According to ωB97M-V//ωB97X-D3(BJ), the gas-phase dissociative electron attachment e⁻ + GaClI2 → GaI2 + Cl⁻ (remark: not checked against measurements) has a thermodynamic threshold (T = 0 K) of 0.38 eV. At the ωB97M-V//ωB97X-D3(BJ) level, the gas-phase ion-pair formation e⁻ + GeH2F2 → GeH2F⁺ + F⁻ + e⁻ (remark: not checked against measurements) shows a thermodynamic threshold (T = 0 K) of 10.36 eV. According to PBE0-D3(BJ)//ωB97X-D3(BJ), dissociative electron attachment to gas-phase HfCl$_{2}$I yielding I⁻ and HfCl$_{2}$ (remark: not checked against measurements) has a thermodynamic threshold (T = 0 K) of 0.79 eV. According to PBE0-D3(BJ)//ωB97X-D3(BJ), the gas-phase ion-pair formation e⁻ + WF5(NHMe) → WF5⁻ + NHMe⁺ (rearranged) + e⁻ (remark: not checked against measurements) has a thermodynamic threshold (T = 0 K) of 7.08 eV. According to r2SCAN-D4//ωB97X-D3(BJ), Cl⁺ fragment ion production via e⁻ + TaCl$_{5}$(PH$_{3}$) → TaCl$_{4}$(PH$_{3}$) + Cl⁺ + 2e⁻ in the gas phase (remark: not checked against measurements) has a thermodynamic threshold (T = 0 K) of 16.82 eV. According to B2GP-PLYP-D3(BJ)//ωB97X-D3(BJ), the gas-phase dissociative ionization e⁻ + YMe2(OH) → YMe2⁺ + OH + 2 e⁻ (remark: not checked against measurements) has a thermodynamic threshold (T = 0 K) of 11.16 eV. According to B2GP-PLYP-D3(BJ)//ωB97X-D3(BJ), the gas-phase ion-pair formation e⁻ + B(vinyl)2 → B(vinyl)⁺ + C2H3⁻ + e⁻ (remark: not checked against measurements; spin-contaminated) has a thermodynamic threshold (T = 0 K) of 11.82 eV. At the PBE0-D3(BJ)//ωB97X-D3(BJ) level, the gas-phase dissociative ionization e⁻ + ZnMe(NHtBu) → ZnMe⁺ + NHtBu + 2 e⁻ (remark: not checked against measurements) shows a thermodynamic threshold (T = 0 K) of 10.51 eV. According to B2GP-PLYP-D3(BJ)//ωB97X-D3(BJ), the gas-phase dissociative ionization e⁻ + ZnCl(StBu) → Zn(StBu) + Cl⁺ + 2 e⁻ (remark: not checked against measurements) has a thermodynamic threshold (T = 0 K) of 17.33 eV. According to ωB97M-V//ωB97X-D3(BJ), the gas-phase ion-pair formation e⁻ + ZrI4 → ZrI3⁺ + I⁻ + e⁻ (remark: not checked against measurements) has a thermodynamic threshold (T = 0 K) of 7.83 eV. According to r2SCAN-D4//ωB97X-D3(BJ), the reaction RuF₄(g) + e⁻ → RuF₃⁻(g) + F(g) (remark: not checked against measurements) has a thermodynamic threshold (T = 0 K) of 1.30 eV. At the ωB97M-V//ωB97X-D3(BJ) level, the gas-phase dissociative electron attachment e⁻ + AlHMe → AlMe + H⁻ (remark: not checked against measurements) shows a thermodynamic threshold (T = 0 K) of 1.07 eV.